Task: estimate the r²SCAN result for RuZn$_{3}$ (No. 139).
Answer: density ρ 9.14 g/cm^3, energy relative to competing phases -31 meV atom⁻¹, cohesive energy (E$_{coh}$) 2.85 eV/atom and density of states at the Fermi energy 0.20 per eV per atom